ωB97M-V/SMD//B3LYP-D4 with 12 explicit outer waters predicts that aqueous-phase [Ru(C4H4O6)(H2O)4]+ (octahedral, doublet, ligand bound by 1 alcohol O and 1 carboxyl O, protonated at alcohol O and carboxyl O; ligand, in any protonation state: L-tartrate) has a total intrinsic atomic orbital (IAO) charge on the outer waters of 0.45 e. ωB97M-V/SMD//B3LYP-D4 with 12 explicit outer waters gives aqueous [ZnCl2(OH)(H2O)]⁻ (tetrahedral, singlet) a total intrinsic atomic orbital (IAO) charge on the outer waters of -0.22 e. ωB97M-V/SMD//B3LYP-D4 with 12 explicit outer waters predicts that AlCl(H2O)5²⁺ (aq) (octahedral, singlet) has a total intrinsic atomic orbital (IAO) charge on the outer waters of 0.88 e. ωB97M-V/SMD//B3LYP-D4 with 12 explicit outer waters gives [Ti(C3H4O3)(OH)2(H2O)2](aq) (octahedral, singlet, ligand bound by 1 alcohol O and 1 carboxyl O; ligand, in any protonation state: L-lactate) a total intrinsic atomic orbital (IAO) charge on the outer waters of 0.15 e. ωB97M-V/SMD//B3LYP-D4 with 12 explicit outer waters gives aqueous-phase [Zn(NH3)(OH)(H2O)4]+ (octahedral, singlet) a total intrinsic atomic orbital (IAO) charge on the outer waters of 0.15 e. ωB97M-V/SMD//B3LYP-D4 with 12 explicit outer waters predicts that Pd(NH3)4²⁺ (aq) (square planar, singlet) (remark: a structure keeps a stray imaginary mode) has a total intrinsic atomic orbital (IAO) charge on the outer waters of 0.25 e. ωB97M-V/SMD//B3LYP-D4 with 12 explicit outer waters predicts that aqueous [Zn(C2H3O3)(H2O)4]⁺ (octahedral, singlet, ligand bound by 1 alcohol OH and 1 carboxyl O, protonated at coordinated alcohol O; ligand, in any protonation state: glycolate) has a total intrinsic atomic orbital (IAO) charge on the outer waters of 0.34 e. ωB97M-V/SMD//B3LYP-D4 with 12 explicit outer waters predicts that CrCl(H2O)5²⁺ (aq) (octahedral, quartet) has a total intrinsic atomic orbital (IAO) charge on the outer waters of 0.82 e. ωB97M-V/SMD//B3LYP-D4 with 12 explicit outer waters gives aqueous-phase [La(C4H4O6)(H2O)7]+ (capped square antiprismatic, singlet, ligand bound by 2 carboxyl O, protonated at alcohol O ×2; ligand, in any protonation state: L-tartrate) a total intrinsic atomic orbital (IAO) charge on the outer waters of 0.33 e. ωB97M-V/SMD//B3LYP-D4 with 12 explicit outer waters gives aqueous [Si(C2HO4)(OH)3(H2O)] (trigonal bipyramidal, singlet, ligand bound by 1 carboxyl O, protonated at carboxyl O; ligand, in any protonation state: oxalate) a total intrinsic atomic orbital (IAO) charge on the outer waters of 0.21 e. ωB97M-V/SMD//B3LYP-D4 with 12 explicit outer waters predicts that [MoO3(C9H6NO)(H2O)]− in water (octahedral, singlet, ligand bound by 1 phenolic O and 1 ring N; ligand, in any protonation state: 8-hydroxyquinolinate) has a total intrinsic atomic orbital (IAO) charge on the outer waters of -0.27 e. ωB97M-V/SMD//B3LYP-D4 with 12 explicit outer waters predicts that Ge(H2O)4²⁺ (aq) (seesaw, singlet) has a total intrinsic atomic orbital (IAO) charge on the outer waters of 0.69 e. ωB97M-V/SMD//B3LYP-D4 with 12 explicit outer waters predicts that aqueous [FeF4(H2O)2]²⁻ (octahedral, quintet) (remark: a structure keeps a stray imaginary mode) has a total intrinsic atomic orbital (IAO) charge on the outer waters of -0.49 e. ωB97M-V/SMD//B3LYP-D4 with 12 explicit outer waters gives Zn(C2H3N3)(H2O)5²⁺ (aq) (octahedral, singlet, ligand bound by 1 ring N, protonated at ring N; ligand, in any protonation state: 1,2,4-triazole) a total intrinsic atomic orbital (IAO) charge on the outer waters of 0.55 e. ωB97M-V/SMD//B3LYP-D4 with 12 explicit outer waters predicts that aqueous-phase [Cd(CH2N5)(H2O)5]+ (octahedral, singlet, ligand bound by 1 ring N; ligand, in any protonation state: 5-aminotetrazolate) has a total intrinsic atomic orbital (IAO) charge on the outer waters of 0.33 e. ωB97M-V/SMD//B3LYP-D4 with 12 explicit outer waters gives Ce(C5H7O2)(H2O)6²⁺ (aq) (dodecahedral, doublet, ligand bound by 2 carbonyl O; ligand, in any protonation state: acetylacetonate) a total intrinsic atomic orbital (IAO) charge on the outer waters of 0.39 e. ωB97M-V/SMD//B3LYP-D4 with 12 explicit outer waters predicts that [Hf(HPO4)(H2PO4)(OH)(H2O)3](aq) (pentagonal bipyramidal, singlet, ligand bound by 3 phosphoryl O, protonated at phosphoryl O ×3; ligand, in any protonation state: phosphate) has a total intrinsic atomic orbital (IAO) charge on the outer waters of 0.23 e. ωB97M-V/SMD//B3LYP-D4 with 12 explicit outer waters predicts that aqueous [SnCl(OH)5]²⁻ (octahedral, singlet) has a total intrinsic atomic orbital (IAO) charge on the outer waters of -0.63 e. ωB97M-V/SMD//B3LYP-D4 with 12 explicit outer waters predicts that [CoCl2(OH)(H2O)3](aq) (octahedral, singlet) (remark: a species often fell apart among outer waters) has a total intrinsic atomic orbital (IAO) charge on the outer waters of 0.13 e. ωB97M-V/SMD//B3LYP-D4 with 12 explicit outer waters gives aqueous-phase [Zn(C3H3O4)(H2O)5]+ (octahedral, singlet, ligand bound by 1 carboxyl O, protonated at carboxyl O; ligand, in any protonation state: malonate) a total intrinsic atomic orbital (IAO) charge on the outer waters of 0.21 e. ωB97M-V/SMD//B3LYP-D4 with 12 explicit outer waters predicts that the triply charged cation [In(CH5N)(H2O)5]³⁺ in water (octahedral, singlet, ligand bound by 1 amine N; ligand, in any protonation state: methylamine) has a total intrinsic atomic orbital (IAO) charge on the outer waters of 0.81 e. ωB97M-V/SMD//B3LYP-D4 with 12 explicit outer waters predicts that [PbF(OH)(H2O)2](aq) (seesaw, singlet) has a total intrinsic atomic orbital (IAO) charge on the outer waters of -0.18 e. ωB97M-V/SMD//B3LYP-D4 with 12 explicit outer waters gives [NbO(C4H4O6)(OH)2]− in water (octahedral, singlet, ligand bound by 1 alcohol OH and 2 carboxyl O, protonated at alcohol O and coordinated alcohol O; ligand, in any protonation state: L-tartrate) a total intrinsic atomic orbital (IAO) charge on the outer waters of -0.11 e. ωB97M-V/SMD//B3LYP-D4 with 12 explicit outer waters predicts that aqueous [Cu(HSO4)(H2O)3] (seesaw, singlet, ligand bound by 1 sulfuryl O, protonated at sulfuryl O; ligand, in any protonation state: sulfate) (remark: a species often fell apart among outer waters) has a total intrinsic atomic orbital (IAO) charge on the outer waters of 0.19 e.